Relaxed structures from a DFT study of the etch step F2(g) → 2 F (together on 1 Se) (F2 breaking its F-F bond) on monolayer MoSe2

They can include metastable forms, forms that only their symmetry keeps from distorting, and reference structures, such as a clean host or a free molecule. Many lattices were held, and may come from another functional. Learned potentials proposed many of the starting structures, and made any amorphous part.

A slab (2 F, 16 Mo and 32 Se atoms), relaxed in r2SCAN+rVV10 with the first atom held:
50
Lattice="13.2216 0 0 -6.6108 11.4502 0 0 0 20" pbc="T T F"
Se 1.653 0.954 6
Se 8.285 0.95 5.874
Se 4.977 0.951 5.884
Se 11.594 0.969 5.911
Se 0.018 3.823 5.921
Se 3.312 3.834 5.887
Se 6.631 3.83 5.871
Se 9.948 3.833 5.889
Se -1.634 6.689 5.909
Se 1.663 6.685 5.908
Se 4.965 6.699 5.876
Se 8.293 6.698 5.889
Se 0.012 9.545 5.907
Se -3.291 9.553 5.92
Se 3.328 9.554 5.902
Se 6.635 9.555 5.911
Mo 6.638 1.912 7.526
Mo 9.917 1.917 7.539
Mo 4.974 4.792 7.528
Mo 8.285 4.783 7.535
Mo 6.619 7.63 7.541
Mo -0.033 1.939 7.616
Mo 3.372 1.945 7.56
Mo -1.632 4.785 7.568
Mo 1.672 4.778 7.57
Mo -3.282 7.643 7.568
Mo 0.014 7.641 7.568
Mo 3.322 7.643 7.554
Mo -4.948 10.451 7.616
Mo -1.635 10.508 7.568
Mo 1.67 10.506 7.553
Mo 4.977 10.507 7.568
Se 1.656 0.953 9.189
Se 5.015 0.977 9.206
Se 8.272 0.968 9.201
Se 11.516 0.968 9.223
Se 6.63 3.827 9.183
Se 9.918 3.826 9.204
Se 3.354 3.85 9.209
Se -1.636 6.688 9.23
Se 1.675 6.693 9.222
Se 4.974 6.68 9.204
Se 8.273 6.676 9.206
Se 3.317 9.549 9.216
Se 6.596 9.49 9.224
Se 0.024 9.554 9.221
Se 0.009 3.858 9.252
Se -3.264 9.528 9.251
F 0.598 0.356 10.628
F 2.563 1.452 10.704
